Simulation summary

When a (100)-oriented surface of LiTaGa2 (space group P4/mmm, No. 123) is calculated with DFT (PBEsol), the γ_surf is 1.47 J m-2.

When a (011)-oriented surface of La2HfRuO6 (space group P2_1/c, No. 14) is calculated with r2SCAN meta-GGA, the γ_surf is 1.48 J m-2.

When the (102) surface of HgZnSi2As4 (space group I-4) is calculated with r2SCAN+rVV10, the γ_surf is 0.81 J m-2.

We ran r2SCAN meta-GGA on a (110)-oriented surface of CdAl2GeAs4 (space group P-42m, No. 111) and found that its γ_surf is 0.65 J m-2.

When a (131)-oriented surface of UNiSi2 (space group Cmcm, No. 63) is calculated with r2SCAN meta-GGA, the γ_surf is 1.54 J m-2.

We ran r2SCAN meta-GGA on a (110)-oriented surface of Ba2Pd3PtTl2In2 (space group C2, No. 5) and found that its γ_surf is 0.69 J m-2.

We ran r2SCAN meta-GGA on a (001)-oriented surface of Ca2ScO3 (space group Immm, No. 71) and found that its γ_surf is 0.82 J m-2.

We ran r2SCAN meta-GGA on a (20-1)-oriented surface of Zn2Sn2AsP3 (space group C2, No. 5) and found that its γ_surf is 0.78 J m-2.

When a (11-22)-oriented surface of Hf5Ge3Si (space group P6_3/mcm, No. 193) is calculated with r2SCAN meta-GGA, the γ_surf is 1.76 J m-2.

We ran r2SCAN meta-GGA on a (11-21)-oriented surface of MgRh2Ga (space group P6_3/mmc, No. 194) and found that its γ_surf is 1.60 J m-2.

We ran r2SCAN meta-GGA on the (210) surface of BiInO4 (space group P-421m) and found that its γ_surf is 1.09 J m-2.

We ran r2SCAN meta-GGA on a (001)-oriented surface of (NH4)3KSn4F12 (space group P1, No. 1) and found that its γ_surf is 0.12 J m-2.

When the (310) surface of Tl3GaTe4 (space group I-42m) is calculated with r2SCAN+rVV10, the γ_surf is 0.38 J m-2.

We ran r2SCAN meta-GGA on a (110)-oriented surface of NaCl-type manganese mononitride and found that its γ_surf is 1.43 J m-2.

When the (101) surface of Nd7ThRu8O24 (space group Pm) is calculated with r2SCAN meta-GGA, the γ_surf is 1.46 J m-2.

When a (010)-oriented surface of Na5WSbSe8 (space group Fdd2, No. 43) is calculated with r2SCAN+rVV10 (remark: perhaps lowered by a distortion), the γ_surf is 0.32 J m-2.

When a (112)-oriented surface of scheelite-type yttrium vanadate (space group I4_1/a, No. 88) is calculated with r2SCAN meta-GGA, the γ_surf is 1.03 J m-2.

When the (001) surface of SrCu3O4 (space group Cmmm) is calculated with r2SCAN meta-GGA, the γ_surf is 0.70 J m-2.

When a (10-11)-oriented surface of diniobium trioxide (Nb2O3) (space group R-3c, No. 167) is calculated with r2SCAN meta-GGA, the γ_surf is 0.78 J m-2.

We ran r2SCAN meta-GGA on the (113) surface of Pd5AgAu3In (space group P4/nmm) and found that its γ_surf is 1.31 J m-2.

We ran r2SCAN meta-GGA on a (221)-oriented surface of LuNi4As2 (space group P4_2/mnm, No. 136) (non-spin-polarized) and found that its γ_surf is 1.48 J m-2.

When the (311) surface of NaBaScMoO6 (space group F-43m) is calculated with r2SCAN meta-GGA (remark: perhaps lowered by a distortion), the γ_surf is 1.16 J m-2.

When a (0001)-oriented surface of LiCuAl (space group P-3m1, No. 164) is calculated with r2SCAN meta-GGA, the γ_surf is 1.23 J m-2.

When a (10-14)-oriented surface of TiNbN2 (space group R-3m, No. 166) is calculated with r2SCAN meta-GGA, the γ_surf is 1.33 J m-2.